Computed values

ScInPbI6 in P312, #149
functional: SevenNet-l3i5 (machine-learned potential)
formation energy from the elements: -1.00 eV atom⁻¹

Hf2VSi2Ge in Cmmm, #65
functional: DFT (LDA)
remark: doubtful: it includes the strain energy of another functional's geometry
formation energy from the elements: -0.40 eV atom⁻¹